We ran r2SCAN+rVV10 on the band of the O-H stretch of weakly hydrogen-bonded OH bonded to Hf and Si (one mode per cell) at the reacting site after the step O-HfCl3* + MeOH → O-HfCl2(OMe)* + HCl (earlier: HfCl4 binds at O-H and loses Cl as HCl) on α-cristobalite SiO2(101) with 4.9 single silanols per nm² (1.6 nm² cell) (remark: the product may have lower forms) and found that its average bond length for the stretching mode is 0.972 Å, its interatomic force constant along the bond axis, from the Cartesian Hessian is 45.1 eV/Å² and its dHB(H···O) is 2.44 Å.
We ran r2SCAN-D4//ωB97X-D3(BJ) on the gas-phase dissociative electron attachment e⁻ + LaH(NMe2)2 → LaH(NMe2) + NMe2⁻ (remark: not checked against measurements) and found that its thermochemical onset at 0 K is 2.93 eV.
We ran r2SCAN+rVV10 on a free-standing (001) slab of polar orthorhombic (Pca21) Hf0.5Zr0.5O2 with 6 cation layers (c-axis polar, Hf and Zr planes alternating, (1×2) cell, 2 OH⁻ adsorbed at the positive polar face and 2 H⁺ at the negative polar face, 2 Nd substituted for Hf and 1 O vacancy in each 53 Å² cell, dopants in the first cation layer of the positive polar face) (remark: not checked against measurements; includes a lasting rearrangement of the host) and found that its Nd incorporation energy from hexagonal Nd2O3 with monoclinic HfO2 formed is -0.642 eV per Nd.
We ran r2SCAN on a Zn atom (bonded to 4 O; 3.82 Å from the defect) at interstitial H (charge +1; as a hydroxyl; nearest metals Ga at 2.2 Å, Zn at 2.3 Å, Zn at 2.3 Å, Zn at 2.7 Å and Zn at 2.8 Å) in non-crystalline In–Ga–Zn oxide with [In]:[Ga]:[Zn] = 1:3:6 (remark: such values missed their lab check; a learned potential made the glass; includes a lasting rearrangement of the glass) and found that its QCC C_Q for Zn-67 is -21.0 MHz and its electric field gradient asymmetry parameter is 0.81.
When Cu(hfac)(cod) adsorbed on Al-terminated θ-CuAl2(001) precovered with 21.9 Cu per nm² (1.83 nm² cell, cod: 1,5-cyclooctadiene, hfac: hexafluoroacetylacetonate) is calculated with RPBE//rev-vdW-DF2 (remark: the same calculation in rev-vdW-DF2 missed its lab check on clean surfaces; the surface itself rearranges; the layer rearranges into a lower form than its reference; an adsorbed state may be short-lived; it may split as it lands; a bond is so stretched that an adsorbate may be little more than its pieces; the layer is metastable; the clean surface was searched harder than the layer), the change in adsorption energy relative to the clean surface (positive = weaker binding) is 0.99 eV.
When the H interstitial near the interfaces of a ZrO2/SiO2/Si(001) gate stack (depth 0.4 Å in the amorphous ZrO2, from interface 2 (the first interface between SiO2 and ZrO2), 1 O neighbours in charge state +1, 2 Zr in charge state -1) is calculated with HSE06 (remark: one site in one model; one charge is only metastable; the H stays a proton, with its electrons on the stack's own atoms; its depth differs with its charge; this method missed its lab check; includes rebonding), the ΔQ = (Σ mi ΔR_i²)^½ between charge states 0 and -1 is 9.7 amu^½ Å.
When an intermediate in the gas-phase ligand-exchange reaction VOCl3 + AlH(CH3)2 → VH(O)Cl2 + Al(CH3)2Cl (singlet, containing both reactant and product bonds, off the reaction pathway) is calculated with PBE0-D3(BJ)//ωB97X-D3(BJ) (remark: not checked against measurements), the enthalpy change from the free reactants at 298 K is -107.2 kJ mol⁻¹.
When a zero-bias junction of FE Hf0.5Zr0.5O2(001) (Pca2_1) with N-terminated TiN(111) on both sides (tFE = 8 cation layers, ordered cations, B1-TiN strained to the FE lattice, abrupt monodomain model, P vs. cubic fluorite) is calculated with RPBE on r2SCAN+rVV10 geometries (remark: the same calculation in r2SCAN+rVV10 missed its lab check; an electrode reconstructed; includes any change in the interface's bonding), the electron barrier change ΔΦn upon polarization switching (away from the electrode minus toward it) is -1.46 eV.
We ran RPBE//rev-vdW-DF2 on RhCp/Rh(100) (supercell area of 1.82 nm²) (remark: not checked against measurements; lies above a mixture of thinner and denser layers in rev-vdW-DF2) and found that its mean energy of formation per adsorbate from Rh(s), CH4(g) and H2(g) at 2.2 per nm² is 6.03 eV.
When a C atom (in C5H14NOSn; bonded to 3 H and N; one of 2 alike) of the adsorbed product of the step O-Sn(iPr)(NMe2)2* + H2O → O-Sn(iPr)(NMe2)(OH)* + HNMe2 (earlier: Sn(iPr)(NMe2)3 binds at O-H and loses NMe2 as HNMe2) on hydroxylated (0001) surface of wurtzite ZnO with 5.6 bridging OH groups per nm² (coverage 0.92 × 10¹⁴ cm⁻²) is calculated with PBEsol ΔSCF on r2SCAN+rVV10 geometries (remark: not checked against measurements; the slab has an unscreened polarization field; the product may have lower forms), the core-level C 1s binding-energy shift (relative to C bonded to 3 H and N in gaseous Sn(iPr)(NMe2)3) is -2.19 eV.
When the acetic-acid-assisted wet-etch step in which water cleaves the Si-O bond of SiF3-OSiH3, a cluster representing SiO2 (3 added explicit waters, c(etchant) = 1 mol/L, along the associative path) is calculated with ωB97M-V/C-PCM//B3LYP-D4 (remark: this method missed its lab check; no saddle was found, so a constrained structure stands in for it), the activation free energy from the separated reactants to the first transition state (Si–O bond formation) at 25 °C is 32.4 kJ mol⁻¹.
When the reaction Cl* + H* → HCl(g) (recombinative desorption) at two bonded surface atoms (Al-Cl and N-H) on otherwise clean AlN(11-20) surface (cell area 1.07 nm²) is calculated with r2SCAN+rVV10 (remark: its k-points omit Γ, so the gap may be too wide), the vacuum-referenced highest occupied level of the unreacted slab is -6.22 eV, the lowest unoccupied orbital energy of the unreacted slab on the vacuum scale is -2.64 eV, the slab HOMO energy vs. vacuum after reaction (any gas-phase product removed) is -6.06 eV and the lowest unoccupied orbital energy of the slab on the vacuum scale after the step, once any gaseous product has left is -2.03 eV.
We ran HSE06 on F on O's site next to Y on Zr's site in monoclinic ZrO2 [P21/c] (charge -1, spin 1/2, on the O site with 3 Zr at a mean 2.09 Å, about C1 symmetry, nucleus: Zr with 7 O at 2.05 to 2.30 Å, 3.31 Å from the atom with the most spin) (remark: hardly checked against measurements for such a metal; much of the isotropic part may be the PAW potential's error; the isotropic part is numerically unsure by about 3 MHz; the orbital term is left out, and may be large; the isotropic part lacks core polarization) and found that its ⁹¹Zr hyperfine interaction tensor eigenvalue closest to zero is 6.67 MHz, its intermediate-magnitude principal value of the ⁹¹Zr hyperfine tensor is 10.8 MHz and its zirconium-91 principal hyperfine coupling (largest in magnitude) is 13.5 MHz.
When a Zn atom (bonded to 4 O; 3.30 Å from the defect) at interstitial H (charge -1; as a hydroxyl; nearest metals Zn at 2.4 Å, Zn at 2.5 Å, Zn at 2.6 Å, Zn at 2.7 Å and In at 2.8 Å) in non-crystalline In–Ga–Zn oxide with [In]:[Ga]:[Zn] = 1:1:2 is calculated with r2SCAN (remark: such values missed their lab check; a learned potential made the glass; it may ionize in a larger cell; metals trap two of the electrons, and in HSE06 such forms are almost never as stable as charge +1), the QCC C_Q for Zn-67 is -19.5 MHz and the electric field gradient asymmetry parameter is 0.23.
We ran HSE06 on the complex formed by an In-for-Ga substitution and a Be-for-Ga substitution in GaN (charge 0, spin 1/2, about C1 symmetry, nucleus: Ga with 4 N at 1.91 to 1.94 Å, 1.94 Å from the atom with the most spin) (remark: the isotropic part lacks core polarization) and found that its smallest-magnitude principal value of the ⁶⁹Ga hyperfine tensor is -94.0 MHz, its middle principal value of A(⁶⁹Ga) by magnitude is -94.8 MHz and its largest-magnitude principal value of the ⁶⁹Ga hyperfine tensor is -96.4 MHz.
We ran G0W0@ωB97X-D3(BJ)//ωB97X-D3(BJ) on gaseous CoOF (name: fluorooxocobalt) (remark: not checked against measurements) and found that its IE of occupied level 7, numbered from the top with degenerate levels merged is 14.7 eV, its IE of occupied level 8, numbered from the top with degenerate levels merged is 15.5 eV, its IE of occupied level 9, numbered from the top with degenerate levels merged is 15.8 eV, its IE of occupied level 10, numbered from the top with degenerate levels merged is 16.4 eV, its IE of occupied level 11, numbered from the top with degenerate levels merged is 17.0 eV and its IE of occupied level 12, numbered from the top with degenerate levels merged is 27.9 eV.
When the band of the skeletal bend at C bonded to three C and Ru (the 2nd highest in wavenumber of 3 such; 2 modes per cell) at the reacting site after the step Ru(dmbd)(CO)3 → Ru(dmbd)(CO)2* + CO* (dmbd = 2,3-dimethylbutadiene) on bare molybdenum (110) substrate (1.1 nm² surface cell) is calculated with r2SCAN+rVV10 (remark: such values missed their lab check in r2SCAN+rVV10; the product may have lower forms), the intensity-weighted average harmonic wavenumber is 494 cm-1 and the harmonic frequency with H replaced by D is 434 cm-1.
We ran r2SCAN+rVV10 on H/1H-WSe2 (one H atom, free-standing monolayer, one top-side V_Se) (at the transition state for permeation) (remark: the highest hop lies on one face, not in the crossing) and found that its out-of-plane height above the sheet mid-plane is -2.76 Å, its Bader charge q on the H atom is 0.01 e, its magnetic moment on H within the projector augmented-wave sphere is 0.00 Bohr magnetons, its distance d(H–Se) from the guest H to the sheet's closest Se is 1.48 Å, its largest sheet-atom displacement is 0.23 Å and its energy cost of deforming the sheet is 0.54 eV.
When a C atom (bonded to H and 2 C, and to Ge of the surface; one of 2 alike) of intact adsorbed benzene on p(2×2) asymmetric-dimer reconstruction of clean Ge(100) (coverage 0.78 × 10¹⁴ cm⁻²) is calculated with r2SCAN+rVV10, the interatomic distance between bonded C and H atoms is 1.09 Å, the C-C bond distance is 1.48 Å, the C–Ge bond length to the surface is 2.08 Å and the vertical distance above the highest heavy atom of the adsorbate-free surface is 1.6 Å.
When Si on Ga's site next to a vacancy of Ga in zinc-blende GaAs [F-43m] (charge -1, spin 1/2, about C1 symmetry, nucleus: As with 4 Ga at 2.45 to 2.48 Å, 4.08 Å from the atom with the most spin) is calculated with HSE06 (remark: the sign means little, as η is near 1), the ⁷⁵As nuclear quadrupole coupling constant is 9.23 MHz and the asymmetry parameter η is 0.90.
When Si(OEt)4 adsorbed on hydroxylated monoclinic HfO2(001), with 7.6 bridging OH per nm² (molecularly adsorbed at 0.95 per nm²) is calculated with rev-vdW-DF2//r2SCAN+rVV10 (remark: not checked against measurements), the E_ads (negative for stable adsorption) is -1.46 eV.
When the reaction Ti(N(CH3)2)2Cl2* + Si* → Ti(N(CH3)2)2Cl* + SiCl* on Si/Ti-terminated C54-TiSi2(131) (axes a < b < c) is calculated with harmonic transition-state theory on rev-vdW-DF2 (remark: this method missed its lab check on barriers; the saddle has no imaginary mode on a rigid slab; the barrier may be too low, as DFT didn't follow the whole path), the log10 k_fwd (s⁻¹ per site, unit coverages) at 200 °C is 0.6, the log10 k_fwd (s⁻¹ per site, unit coverages) at 300 °C is 3.0, the log10 k_fwd (s⁻¹ per site, unit coverages) at 400 °C is 4.7 and the log10 of the reverse reaction rate per site in s⁻¹ at unit coverages and 300 °C is 2.6.
We ran r2SCAN on ZrN [Fm-3m] ([111] compression with full transverse and shear relaxation) and found that its Zr-N bond length (most elongated or least shortened bond) under a compressive strain of 10% is 2.269 Å, its Zr-N bond length (most elongated or least shortened bond) under a compressive strain of 12% is 2.268 Å, its Zr-N bond length (most elongated or least shortened bond) under a compressive strain of 14% is 2.267 Å, its Zr-N bond length (most elongated or least shortened bond) under a compressive strain of 16% is 2.268 Å, its Zr-N bond length (most elongated or least shortened bond) under a compressive strain of 18% is 2.271 Å and its Zr-N bond length (most elongated or least shortened bond) under a compressive strain of 20% is 2.277 Å.
When neutral Si–O bond hydrolysis in Si(OH)2F–OSiH3 (SiO2 cluster model) in water (4 additional explicit water molecules, pure water, associative mechanism) is calculated with ωB97M-V/C-PCM//B3LYP-D4 (remark: this method missed its lab check; the change with temperature is unreliable), the log₁₀(k_TST/s⁻¹) per bond (pure H₂O, 80 °C) is 1.8 and the log₁₀(k_TST/s⁻¹) per bond (pure H₂O, 160 °C) is 1.8.